compound; case; functional; remark; unrelaxed removal energy of neutral Cl (all atoms fixed) [eV]
HfO2(-111) in its monoclinic phase, terminated by 2.3 terminal and 2.3 bridging OH per square nanometre, with HCl then added at 0.8 per square nanometre; recoil ejection of Cl from the surface, kick along the outward normal to the Cl atom, which has 1 Cl-Hf bond to the surface and is outermost, 1.31 nm² cell at 0 K; r2SCAN; not checked against measurements; 5.50